According to PET-OMAD-S (machine-learned potential), PtSeTe (No. 156) (P3m1 ordering, 75% unlike pairs) (remark: doubtful: it includes the strain energy of another functional's geometry) has an E − E(P$\bar{3}$m1 order, 50% unlike pairs) of -2.686 meV per atom.